[ωB97M-V/SMD//B3LYP-D4] the aqueous cleavage of the Ge-Ge bond of Ge(GeH3)2(OH)-GeH3 (a cluster model of germanium) by F⁻ with NH4⁺, 3 further explicit waters, etchant at 1 mol/L, its parts already together, direct path with no adduct (remark: this method missed its lab check; no saddle was found, so a constrained structure stands in for it): electronic energy of the first transition state relative to the separated reactants (Ge-F forms and Ge-Ge breaks) = 52.9 kJ/mol
[ωB97M-V/SMD//B3LYP-D4] silicon–carbon bond scission by the OH⁻ ion in water for SiC or SiCO modeled as the cluster SiF3-CH2CH2SiH3, 3 extra explicit H2O, [etchant] = 1 M, associative pathway (remark: this method missed its lab check; no saddle was found, so a constrained structure stands in for it): ΔE_el(separated reactants → TS1, Si–O formation + H transfer) = -18.9 kJ mol⁻¹